## NbMoWSe6 (space group #8)
TM results
remark: doubtful: it includes the strain energy of another functional's geometry
formation energy: -0.75 eV/atom

## Mn3CoNi4Al8 (space group #139)
rVV10 results
formation energy: -0.49 eV/atom

## ScHfIr2 (space group I4/mmm)
BEEF-vdW results
remark: doubtful: it includes the strain energy of another functional's geometry
formation energy: -0.99 eV/atom

## Li2TiN2 (space group #164)
PBEsol results
formation energy: -1.16 eV/atom

## Nb2TiC3 (space group #12)
r²SCAN+D3(BJ) results
formation energy: -0.86 eV/atom

## RhPdAs (space group #189)
r2SCAN results
formation energy: -0.49 eV/atom

## Ti3Ir2Ge3 (space group #189)
r²SCAN+SOC results
formation energy: -0.68 eV/atom

## K3ZnH5 (space group #140)
PBEsol+D3 results
formation energy: -0.37 eV/atom

## Mg3YSc3 (space group #176)
r2SCAN results
formation energy: 0.00 eV/atom

## Hg2NI (space group P63/mmc)
PBEsol results
formation energy: 0.15 eV/atom

## HfZrSSe3 (space group #8)
PET-MAD-S 1.6+D3(BJ) (machine-learned potential) results
formation energy: -1.64 eV/atom

## Sr2Hg3Al (space group #187)
HSE06 results
remark: doubtful: it includes the strain energy of another functional's geometry
formation energy: -0.45 eV/atom